Simulation summary

With r2SCAN, we obtain for an H atom (neighbours Zn at 1.64 Å (which has 3 O); nearest O at 2.26 and 2.38 Å; H at 2.12 Å) with the most spin in its sphere at an O vacancy holding two H (charge +1; as two H on metals; the missing O was bonded to 2 Ga and 2 Zn; nearest metals Ga at 2.0 Å, Zn at 2.0 Å, Zn at 2.3 Å, Ga at 2.4 Å and Ga at 3.3 Å) in amorphous ternary oxide containing gallium and zinc in a mole ratio of 5 to 1 (remark: a learned potential made the glass; this form is never the stable one in HSE06) an isotropic part of the ¹H hyperfine tensor of 809 MHz, an A_min(¹H) (hyperfine principal value of smallest magnitude) of 807 MHz, an intermediate-magnitude principal value of the ¹H hyperfine tensor of 810 MHz and a ¹H A-tensor principal value (largest by absolute value) of 812 MHz.
With LAK on r2SCAN geometries, we obtain for an H atom (neighbours Zn at 1.71 Å (which has 3 O), Ga at 1.76 Å (4 O); nearest O at 2.45 and 2.56 Å) at an O vacancy holding one H (charge 0; as H on metal; the missing O was bonded to 2 Ga and 2 Zn; nearest metals Zn at 1.7 Å, Ga at 2.1 Å, Zn at 2.4 Å, Ga at 2.5 Å and Ga at 3.5 Å) in amorphous Ga-Zn oxide (Ga:Zn = 2:1) (remark: not checked against measurements; a learned potential made the glass; this form is never the stable one in HSE06) an isotropic part of the ¹H hyperfine tensor of 3.3 MHz, an A_min(¹H) (hyperfine principal value of smallest magnitude) of 2.2 MHz, an intermediate-magnitude principal value of the ¹H hyperfine tensor of 2.5 MHz and a ¹H A-tensor principal value (largest by absolute value) of 5.2 MHz.
Calculations on an H atom (neighbours Zn at 1.66 Å (which has 4 O); nearest O at 1.96 and 2.36 Å) with the most spin in its sphere at interstitial H (charge 0; as H on metal; nearest metals Zn at 1.7 Å, Ga at 2.4 Å, In at 2.7 Å, Zn at 2.8 Å and Ga at 2.9 Å) in amorphous InGaZnO4 with r2SCAN (remark: a learned potential made the glass; the structure isn't a minimum in HSE06; this form is never the stable one in HSE06) yield an isotropic part of the ¹H hyperfine tensor of 803 MHz, an A_min(¹H) (hyperfine principal value of smallest magnitude) of 801 MHz, an intermediate-magnitude principal value of the ¹H hyperfine tensor of 802 MHz and a ¹H A-tensor principal value (largest by absolute value) of 805 MHz.
With LAK on r2SCAN geometries, we obtain for an H atom (neighbours Zn at 1.78 Å (which has 5 O); nearest O at 2.14 and 2.38 Å) with the most spin in its sphere at interstitial H (charge 0; as H on metal; nearest metals Zn at 1.8 Å, Ga at 2.7 Å, Zn at 2.9 Å, In at 2.9 Å and In at 3.2 Å) in amorphous In-Ga-Zn oxide (In:Ga:Zn = 1:1:2) (remark: a learned potential made the glass; the structure isn't a minimum in HSE06; this form is never the stable one in HSE06) an isotropic part of the ¹H hyperfine tensor of 1081 MHz, an A_min(¹H) (hyperfine principal value of smallest magnitude) of 1077 MHz, an intermediate-magnitude principal value of the ¹H hyperfine tensor of 1083 MHz and a ¹H A-tensor principal value (largest by absolute value) of 1085 MHz.